{"compound": "hydroxylated monoclinic HfO2(-111), with 2.3 terminal OH and 2.3 bridging OH per nm²", "system": "gain peak (mostly the O-H stretch of hydrogen-bonded OH bonded to two Hf; the lower in wavenumber of 2 such) in the infrared difference spectrum (after less before, reacting groups only, field normal to the surface, 20 cm-1 line width) of the step O-H* + Si2Cl6 → O-Si(SiCl3)Cl2* + HCl (SiCl3 = trichlorosilyl), 1.3 nm² cell", "method": "r2SCAN+rVV10", "remark": "not checked against measurements; the product may have lower forms", "infrared intensity gained (per cell, as that of one line of the same height) [km/mol]": 15}